1. hydroxylated (0001) surface of wurtzite ZnO with 5.6 bridging OH groups per nm², surface Zn atom (bonded to 4 O; 1.3 Å below the adsorbate-free surface's top heavy atom; one of 2 alike) beside intact adsorbed BF3, surface coverage 0.92 nm⁻²: PBEsol ΔSCF on r2SCAN+rVV10 geometries (remark: its lab check passed, but had no case like this; the slab has an unscreened polarization field; the slab's own field lowers the top's lines by roughly 0.2 eV against the substrate's; a bond of the surface opens) core-level Zn 2p3/2 binding-energy shift (relative to the substrate's own line) 0.31 eV
2. gaseous SiMe3(OEt), name: ethoxytrimethylsilane: binary-encounter-Bethe (BEB) theory on G0W0 levels//ωB97X-D3(BJ) (remark: this method missed its lab check) peak total electron-impact ionization cross section 20.5 Å²
3. hexagonal La2O3 in P-3m1, N on O's site next to Si on La's site, in its lowest form at each charge: DD-r2SCAN (remark: not checked against measurements) transition level above valence band (+2/0) 2.46 eV, pressure coefficient of the transition level's height above the valence band (+2/0) 2 meV/GPa, pressure coefficient of the transition level's depth below the conduction band (+2/0) 1 meV/GPa
4. monoclinic ZrO2 in P21/c, C on O's site next to Ge on Zr's site, charge -2, at a 4-fold site of O, C1 symmetry, atom: the defect's C, with 1 Ge, 3 Zr and 2 O as neighbours: r²SCAN on-site force constant (stiffest axis, with all other atoms held) 25.8 eV/Å², on-site force constant (middle axis, with all other atoms held) 14.4 eV/Å², on-site force constant (softest axis, with all other atoms held) 11.0 eV/Å²
5. gaseous TeCl(NMe2), name: chloro(dimethylamido)tellurium: r2SCAN-D4//ωB97X-D3(BJ) (remark: not checked against measurements; the ion is at best metastable) adiabatic ionization energy 7.63 eV
6. elementary step Al(CH₃)F₂* + * → Al(CH₃)F* + F* on Ni₂Al₃(101̄1) with Al termination: RPBE//rev-vdW-DF2 (remark: this method puts whole depositions too far uphill) reaction energy (each species adsorbed separately) 0.35 eV
7. amorphous Ga-Zn-O with Ga:Zn = 5:1, Ga atom (bonded to 5 O; 3.24 Å from the defect) at an O vacancy with one H 3.9 Å away (charge +1; as H on metal; the missing O was bonded to 3 Ga; the metals nearest to the vacant site are Ga at 1.8 Å, Ga at 2.1 Å, Ga at 2.4 Å, Ga at 2.9 Å and Ga at 3.2 Å): LAK on r2SCAN geometries (remark: such values missed their lab check; a learned potential made the glass) quadrupole coupling C_Q of ⁷¹Ga -14.7 MHz
8. zirconium incorporated at one Si lattice site 4.4 Å beneath the Si-terminated (112) surface of WSi₂ (tetragonal): BEEF-vdW on rescaled rev-vdW-DF2 geometries (remark: the same calculation in rev-vdW-DF2 missed its lab check on pure metals) substitution energy (Zr taken from solid Zr, Si returned to solid Si) 1.46 eV
9. monoclinic-phase (001) HfO₂ on top of a-SiO₂, Hf atom (bonded to 8 O at 2.05 to 2.60 Å; 3.3 Å from the defect's centre; 1.4 Å into the monoclinic HfO2 from the interface) at an O vacancy with added N (charge +2; spin moment 1 μB; 0.3 Å into the amorphous SiO2 from the interface) in a stack: r2SCAN ΔSCF on HSE06 geometries (remark: atoms' shifts narrowly missed their lab check; one small model of the interface; the mean of any spin-split line; includes a wider rearrangement of the stack; atoms move off their sites; the frozen core made Hf's shifts 21% too large in test molecules) core-level Hf 4f binding-energy shift (relative to the same atom without the defect) 0.76 eV
10. silicon-rich hydrogenated amorphous silicon nitride (SiN:H) with 13% H (modelled as Si52N56H16), reaction Si-H + NH3 → Si-NH2 + H2 of one molecule with one Si-H bond, at one 1.49 Å bond picked for a low transition state, with the attacked Si bonded to 2 H and 2 N, and the leaving H to 1 Si: transition-state theory on r2SCAN+rVV10 (remark: not checked against measurements; the glass is a bond-switching model; other bonds change too; no tunnelling or back reaction) log10 of the prefactor in s⁻¹ (including the zero-point term, 25 °C) 13.9, log10 of the rate constant in s⁻¹ (once the molecule is beside the bond, 400 °C) 5.1, log10 of the rate per bond in s⁻¹ (in equilibrium with the gas at 1 bar, 400 °C) -0.9, log10 of the prefactor in s⁻¹ (including the zero-point term, 400 °C) 12.6, log10 of the rate constant in s⁻¹ (once the molecule is beside the bond, 900 °C) 7.9, log10 of the rate per bond in s⁻¹ (in equilibrium with the gas at 1 bar, 900 °C) 1.5
11. bare cubic TaN(100), distorted, C atom (bonded to N and 2 C; one of 2 alike) of intact adsorbed benzotriazole, coverage 0.65 per nm²: RPBE ΔSCF on r2SCAN+rVV10 geometries (remark: its lab check passed, but had no case like this; the thin slab distorts; the surface is metastable, as it has a lower form; the slab is probably too thin, so it may be 0.4 eV off) core-level C 1s binding energy (from the Fermi level, calibrated to one measured line) 285.73 eV
12. the aqueous oxidation of the Si-Si bond of SiF3-SiF3 (a cluster model of silicon) by peracetic acid, 3 further explicit waters, etchant at 1 mol/L, multistep oxidation: ωB97M-V/SMD//B3LYP-D4 (remark: this method missed its lab check) Gibbs energy barrier at 25 °C (largest rise from the reactants or any minimum reached first, even off the path) 17.7 kJ/mol, log10 of the Eyring rate per bond in s⁻¹ (25 °C, 1 mol/L of etchant) 9.7